{"compound": "InAl2P3", "space_group": "No. 9", "method": "HSE06", "calculated bandgap energy [eV]": 2.30}
{"compound": "Sr3CuZn3", "space_group": "C2/m", "method": "r²SCAN", "mean atomic volume [Å³ per atom]": 27.4}